DFT results

Within HSE06+D3(BJ), LuHCl (R-3m) is found to have an energy of formation of -1.58 eV/atom.
InGa2Al3As4BiSb (Cm) was studied in DFT (r2SCAN), where its energy of formation equals -0.33 eV/atom.
Sc2Ru3Al (Cmmm, No. 65) was studied in hybrid DFT (HSE06), where its energy of formation equals -0.73 eV/atom.
KScTi2O6 (Imm2, No. 44) was studied in revTPSS (remark: doubtful: it includes the strain energy of another functional's geometry), where its energy of formation equals -2.91 eV/atom.
Within DFT (r2SCAN), Y3AlSb4 (R3m, No. 160) is found to have an energy of formation of -0.64 eV/atom.
BeSiBiSb (Cc, No. 9) was studied in PET-OMAD-S (machine-learned potential), where its energy of formation equals 0.21 eV/atom.
Cs2NaAlH6 (Fm-3m) was studied in hybrid DFT (HSE06) (remark: doubtful: it includes the strain energy of another functional's geometry), where its energy of formation equals -0.26 eV/atom.
Within optB86b-vdW, Cs2MgPbSe2S2 (C2, No. 5) is found to have an energy of formation of -0.98 eV/atom.
ScPt3Al2 (P4/mmm, No. 123) was studied in hybrid DFT (HSE06) (remark: doubtful: it includes the strain energy of another functional's geometry), where its energy of formation equals -1.23 eV/atom.
Within MACE-MPA-0 (machine-learned potential), HfPtCuSi2 (I-4m2, No. 119) is found to have an energy of formation of -0.65 eV/atom.
Hf3Ga5 (Pmmm, No. 47) was studied in hybrid DFT (HSE06), where its energy of formation equals -0.48 eV/atom.
MgSnSe2 (R-3m, No. 166) was studied in PET-OMat-S (machine-learned potential), where its energy of formation equals -0.79 eV/atom.
Within DFT (r2SCAN), AuAsO4 (I-4, No. 82) (remark: doubtful: two programs disagree under PBEsol) is found to have an energy of formation of -0.78 eV/atom.
Within MS-B86bl, TaV2N3 (R32) is found to have an energy of formation of -1.05 eV/atom.
MgLaCu (P4/nmm) was studied in DFT (PBEsol), where its energy of formation equals -0.09 eV/atom.
Within DFT (PBEsol), Ca4GeP (P4/mmm, No. 123) is found to have an energy of formation of -0.79 eV/atom.
PtCuPS2 (Cmc21, No. 36) was studied in hybrid DFT (HSE06) (remark: doubtful: it includes the strain energy of another functional's geometry), where its energy of formation equals -0.54 eV/atom.
Within hybrid DFT (HSE06), Ba3AlO (Pm-3m, No. 221) is found to have an energy of formation of -1.09 eV/atom.
Within DFT (PBEsol), HfCu3S4 (I-42m, No. 121) is found to have an energy of formation of -0.66 eV/atom.
Sc3ZnO (Pm-3m) was studied in DFT (LDA), where its energy of formation equals -1.63 eV/atom.
Within hybrid DFT (HSE06), Zn4Si (Cmmm, No. 65) is found to have an energy of formation of 0.15 eV/atom.
PdAs2 (Pnnm, No. 58) was studied in r2SCAN+rVV10, where its energy of formation equals -0.34 eV/atom.
Within optB88-vdW, Ca2Rh (I4/mmm, No. 139) is found to have an energy of formation of -0.41 eV/atom.
Within r2SCAN+SOC, MoVN (P3m1) is found to have an energy of formation of -0.59 eV/atom.